DFT results

AlInGa4N6 (space group Cm, monoclinic), +2.25% [100]/[010] shear strain
functional: GGA-PBE
mean NN distance: 1.953 Å
shortest center-to-vertex distance in the Al coordination polyhedron: 1.900 Å
longest Al–X distance (X = first-shell neighbor): 1.937 Å

HfSeTe, freestanding sheet
functional: GGA-PBE
mean NN distance: 2.750 Å
geometric thickness (center to center of the outermost atoms): 3.621 Å
unit-cell parameter a: 3.876 Å
unit-cell edge length b: 6.708 Å
average distance from the Hf site to its 8 nearest neighbors: 3.039 Å

GaSb3Te6, freestanding sheet
functional: GGA-PBE
mean NN distance: 2.956 Å
geometric thickness (center to center of the outermost atoms): 7.304 Å
unit-cell parameter a: 4.270 Å
unit-cell edge length b: 7.321 Å
average distance from the Ga site to its 6 nearest neighbors: 2.945 Å

TiTaMo (space group Imma, orthorhombic), +5.4% [100]/[001] shear strain
functional: GGA-PBEsol
mean NN distance: 2.683 Å
shortest center-to-vertex distance in the Ti coordination polyhedron: 2.545 Å
longest Ti–X distance (X = first-shell neighbor): 2.660 Å

MoVS3Te, sheet, -2.4% biaxial strain in its plane
functional: GGA-PBEsol
mean NN distance: 2.386 Å
geometric thickness (center to center of the outermost atoms): 3.485 Å
shortest center-to-vertex distance in the Te coordination polyhedron: 2.648 Å
longest Te–X distance (X = first-shell neighbor): 2.700 Å

K2CuSb (space group Cmcm, orthorhombic), (001)-plane biaxial strain: +2%, cell clamped out of plane
functional: r²SCAN
mean NN distance: 3.051 Å
shortest center-to-vertex distance in the Sb coordination polyhedron: 2.510 Å
longest Sb–X distance (X = first-shell neighbor): 2.510 Å

KNaTa2O6 (space group P4/mmm, tetragonal), (110)-plane biaxial strain: +2.4%, cell clamped out of plane
functional: GGA-PBE
mean NN distance: 2.192 Å
shortest center-to-vertex distance in the O coordination polyhedron: 2.027 Å
longest O–X distance (X = first-shell neighbor): 2.072 Å

GaInZr2N4 (space group Cmmm, orthorhombic), with the lattice vectors of ScInZr2N4
functional: GGA-PBEsol
mean NN distance: 2.238 Å
average distance from the Ga site to its 6 nearest neighbors: 2.208 Å

MnP-type CrP (space group Pnma), -4.5% biaxial strain in the (100) plane, other dimensions held
functional: GGA-PBE
mean NN distance: 2.264 Å
shortest center-to-vertex distance in the Cr coordination polyhedron: 2.264 Å
longest Cr–X distance (X = first-shell neighbor): 2.319 Å

TiSnS4 (space group Imma, orthorhombic), (001)-plane biaxial strain: -4.5%, cell clamped out of plane
functional: GGA-PBE
mean NN distance: 2.453 Å
shortest center-to-vertex distance in the Sn coordination polyhedron: 2.523 Å
longest Sn–X distance (X = first-shell neighbor): 2.623 Å

MoRu (space group P-6m2), -3.6% biaxial strain in the (0001) plane, other dimensions held
functional: GGA-PBEsol
mean NN distance: 2.641 Å
shortest center-to-vertex distance in the Mo coordination polyhedron: 2.641 Å
longest Mo–X distance (X = first-shell neighbor): 2.678 Å

LaBiSc2O6 (space group P-3m1), on the lattice of LaYSc2O6
functional: DFT-LDA
mean NN distance: 2.066 Å
average distance from the Bi site to its 6 nearest neighbors: 2.327 Å

tin(II) oxide, freestanding sheet, +1.5% uniaxial strain along the shortest lattice vector
functional: r²SCAN
mean NN distance: 2.217 Å
geometric thickness (center to center of the outermost atoms): 2.353 Å
shortest center-to-vertex distance in the O coordination polyhedron: 2.217 Å
longest O–X distance (X = first-shell neighbor): 2.234 Å
in-plane transverse strain: -1.480 %

PdNiSi2 (space group Pmn21, orthorhombic), (100)-plane biaxial strain: -3%, cell clamped out of plane
functional: GGA-PBE
mean NN distance: 2.318 Å
shortest center-to-vertex distance in the Ni coordination polyhedron: 2.318 Å
longest Ni–X distance (X = first-shell neighbor): 2.760 Å

aluminium nitride, (0001)-plane biaxial strain: -2.4%, cell clamped out of plane
functional: DFT-LDA
mean NN distance: 1.847 Å
shortest center-to-vertex distance in the Al coordination polyhedron: 1.847 Å
longest Al–X distance (X = first-shell neighbor): 1.868 Å

Mn3CuZn4 (space group Cmmm, orthorhombic), +3.6% [010]/[001] shear strain
functional: GGA-PBEsol
mean NN distance: 2.563 Å
shortest center-to-vertex distance in the Cu coordination polyhedron: 2.549 Å
longest Cu–X distance (X = first-shell neighbor): 2.782 Å

rutile titanium(IV) oxide (space group P42/mnm, tetragonal), (001)-plane biaxial strain: -3%, cell clamped out of plane
functional: GGA-PBEsol
mean NN distance: 1.912 Å
shortest center-to-vertex distance in the O coordination polyhedron: 1.912 Å
longest O–X distance (X = first-shell neighbor): 1.927 Å

PtCuAl2 (space group P21), +1.2% shear strain between [100] and [010]
functional: GGA-PBEsol
mean NN distance: 2.527 Å
shortest center-to-vertex distance in the Cu coordination polyhedron: 2.514 Å
longest Cu–X distance (X = first-shell neighbor): 3.053 Å

potassium tetrafluoroindate (space group I4/mcm, tetragonal)
functional: GGA-PBE
remark: doubtful
mean NN distance: 2.228 Å
average distance from the In site to its 4 nearest neighbors: 2.139 Å

Pt4Pd2Si3 (space group Amm2, orthorhombic), +2.25% [010]/[100] shear strain
functional: GGA-PBE
mean NN distance: 2.454 Å
shortest center-to-vertex distance in the Si coordination polyhedron: 2.392 Å
longest Si–X distance (X = first-shell neighbor): 2.927 Å

YScAl4N6 (space group Cm, monoclinic), (001)-plane biaxial strain: +1.5%, cell clamped out of plane
functional: r²SCAN
mean NN distance: 2.052 Å
shortest center-to-vertex distance in the Sc coordination polyhedron: 2.158 Å
longest Sc–X distance (X = first-shell neighbor): 2.240 Å

Mg2TiGeO6 (space group R3, rhombohedral), with the lattice vectors of Mg2SnGeO6
functional: GGA-PBE
mean NN distance: 1.947 Å
average distance from the Ti site to its 6 nearest neighbors: 2.019 Å

CaLa2Ti (space group P-3m1, trigonal), with the lattice vectors of CaLa2Zr
functional: GGA-PBE
mean NN distance: 3.354 Å
average distance from the Ti site to its 12 nearest neighbors: 3.430 Å

ordered Sc0.6Al0.4N (space group R-3m, rhombohedral), under uniaxial strain of -1.5% in the [0001] direction, other dimensions fixed
functional: GGA-PBEsol
mean NN distance: 2.135 Å
shortest center-to-vertex distance in the Al coordination polyhedron: 2.079 Å
longest Al–X distance (X = first-shell neighbor): 2.100 Å

CaRu2HfO6 (space group R32, rhombohedral), with the lattice vectors of CaAl2HfO6
functional: GGA-PBE
mean NN distance: 1.953 Å
average distance from the Ru site to its 6 nearest neighbors: 1.942 Å

HgTaSeS2, freestanding sheet
functional: GGA-PBEsol
mean NN distance: 2.334 Å
geometric thickness (center to center of the outermost atoms): 5.888 Å
unit-cell parameter a: 6.205 Å
unit-cell edge length b: 6.593 Å
average distance from the Ta site to its 3 nearest neighbors: 2.299 Å

hexagonal MnCoGe (space group P63/mmc), +2.4% biaxial strain in the (0001) plane, other dimensions held
functional: GGA-PBE
mean NN distance: 2.462 Å
shortest center-to-vertex distance in the Mn coordination polyhedron: 2.562 Å
longest Mn–X distance (X = first-shell neighbor): 2.731 Å

NiCuAl4 (space group Cmmm, orthorhombic), with the lattice vectors of PtCuAl4
functional: GGA-PBEsol
mean NN distance: 2.524 Å
average distance from the Ni site to its 10 nearest neighbors: 2.590 Å

GaAlSb2 (space group Pmc21), +1.8% shear strain between [100] and [010]
functional: GGA-PBE
mean NN distance: 2.686 Å
shortest center-to-vertex distance in the Al coordination polyhedron: 2.686 Å
longest Al–X distance (X = first-shell neighbor): 2.705 Å

CaAuAs (space group P63/mmc), +2% biaxial strain in the (10-10) plane, other dimensions held
functional: GGA-PBEsol
mean NN distance: 2.774 Å
shortest center-to-vertex distance in the Au coordination polyhedron: 2.554 Å
longest Au–X distance (X = first-shell neighbor): 2.560 Å

β-Ag8SnSe6, +3.6% [010]/[001] shear strain
functional: GGA-PBE
mean NN distance: 2.607 Å
shortest center-to-vertex distance in the Ag coordination polyhedron: 2.556 Å
longest Ag–X distance (X = first-shell neighbor): 3.675 Å

stannite Cu2MnSnSe4 (space group I-42m), +1.8% shear strain between [001] and [100]
functional: GGA-PBEsol
mean NN distance: 2.424 Å
shortest center-to-vertex distance in the Sn coordination polyhedron: 2.603 Å
longest Sn–X distance (X = first-shell neighbor): 2.611 Å